Simulation summary

* CaMg3Si4P8 [P-4, tetragonal]: r2SCAN meta-GGA magnetic moment 0.0 μB per atom
* Rb4BaW3O12 [P63, hexagonal]: r2SCAN meta-GGA magnetic moment 0.0 μB per atom
* Hg2CdCl2F4 [P-3m1, trigonal]: r2SCAN+D4 magnetic moment 0.0 μB per atom
* Zn2I3Cl [C2, monoclinic]: r2SCAN+rVV10 magnetic moment 0.0 μB per atom
* NaLi4InO4 [P2/m, monoclinic]: r2SCAN+rVV10 magnetic moment 0.0 μB per atom
* CsAuO2 [Cmcm, orthorhombic]: HSE06 hybrid DFT magnetic moment 0.0 μB per atom
* rubidium perrhenate [R3m, rhombohedral]: r2SCAN meta-GGA magnetic moment 0.0 μB per atom
* Cs2Mg(SeO3)2 [R-3m, rhombohedral]: r2SCAN+rVV10 magnetic moment 0.0 μB per atom
* TlTcO4 [P213]: r2SCAN+rVV10 magnetic moment 0.0 μB per atom
* silver metavanadate [R3c, rhombohedral]: r2SCAN meta-GGA magnetic moment 0.0 μB per atom
* ThIr2 [I-42d, tetragonal]: r2SCAN meta-GGA magnetic moment 0.0 μB per atom
* Rb2CdF4 [I4/mmm, tetragonal]: r2SCAN meta-GGA magnetic moment 0.0 μB per atom
* ZrTi3Sn2C2 [P3m1, trigonal]: r2SCAN meta-GGA magnetic moment 0.0 μB per atom
* ThCoAsH2 [P63/mmc, hexagonal]: r2SCAN meta-GGA magnetic moment 0.0 μB per atom
* SrMgBiH [P-3m1, trigonal]: r2SCAN meta-GGA magnetic moment 0.0 μB per atom
* Ba2CoCrO6 [Fm-3m, cubic]: r2SCAN+U magnetic moment 0.0 μB per atom